Calculated properties

## bare Ru(0001), reaction [C5H9O2]* + HfCp(NMe2)3 → NMe2* + [C5H9O2]Hf(C5H5)(NMe2)2* (HfCp(NMe2)3 = (cyclopentadienyl)tris(dimethylamido)hafnium) at a full inhibitor layer of pivalic acid (bound by tBuCOOH → C5H9O2* + ½ H2; 3.8 per nm²), less one molecule per cell,, 1.57 nm² cell, gas at 10 Pa
transition-state theory on rev-vdW-DF2//r2SCAN+rVV10 results
remark: not checked against measurements; from a constrained structure, not a true saddle; the final products' energy is unknown; with estimated vibrations
log10(net TOF / s⁻¹) at 150 °C, without competing reactions: -31.6
log10(net TOF / s⁻¹) at 250 °C, without competing reactions: -26.9
log10(net TOF / s⁻¹) at 350 °C, without competing reactions: -23.7

## amorphous Si3N4 with 4.3 NH2 and 4.3 NH per nm², reaction Ru(tmm)(CO)3 → Ru(tmm)(CO)2* + CO (Ru(tmm)(CO)3 = tricarbonyl(trimethylenemethane)ruthenium) at a full inhibitor layer of benzenethiol (bound by PhSH + NH2* → C6H5S* + NH3; 3.4 per nm²), less one molecule per cell,, 1.16 nm² cell, gas at 10 Pa
transition-state theory on r2SCAN+rVV10 results
remark: not checked against measurements; an unconfirmed saddle; its edge-sharing tetrahedra may be unusually reactive; one patch of a glass that a learned potential made; the slab has a lower form; with estimated vibrations
log10(net TOF / s⁻¹) at 150 °C, without competing reactions: -20.8
log10(net TOF / s⁻¹) at 250 °C, without competing reactions: -16.9
log10(net TOF / s⁻¹) at 350 °C, without competing reactions: -14.2

## pristine Pt(111), reaction [C4H9S]* + Hf(NMe2)4 → NMe2* + [C4H9S]Hf(NMe2)3 (Hf(NMe2)4 = tetrakis(dimethylamido)hafnium) at a full inhibitor layer of butanethiol (bound by BuSH → C4H9S* + ½ H2; 5.4 per nm²), less one molecule per cell,, at a gas pressure of 10 Pa, in a 1.67 nm² simulation cell
transition-state theory on rev-vdW-DF2//r2SCAN+rVV10 results
remark: not checked against measurements; a surface atom is drawn up, over an unknown barrier; from a constrained structure, not a true saddle; the final products' energy is unknown; with estimated vibrations
log10(net TOF / s⁻¹) at 150 °C, without competing reactions: -37.0
log10(net TOF / s⁻¹) at 250 °C, without competing reactions: -31.1
log10(net TOF / s⁻¹) at 350 °C, without competing reactions: -27.1

## amorphous Al₂O₃ with 7.2 OH/nm², reaction [C2H5O]* + Mo(cht)(CO)3 → [C2H5O]Mo(cht)(CO)2* + CO (Mo(cht)(CO)3 = tricarbonyl(cycloheptatriene)molybdenum) at a full inhibitor layer of ethanol (bound by EtOH + OH* → C2H5O* + H2O; 5.4 per nm²), less one molecule per cell,, at a gas pressure of 10 Pa, in a 1.11 nm² simulation cell
transition-state theory on r2SCAN+rVV10 results
remark: not checked against measurements; a spectator ligand has slipped on or left its metal; from a constrained structure, not a true saddle; one patch of a glass that a learned potential made; the slab has a lower form; with estimated vibrations
log10(net TOF / s⁻¹) at 150 °C, without competing reactions: -8.3
log10(net TOF / s⁻¹) at 250 °C, without competing reactions: -7.1
log10(net TOF / s⁻¹) at 350 °C, without competing reactions: -6.3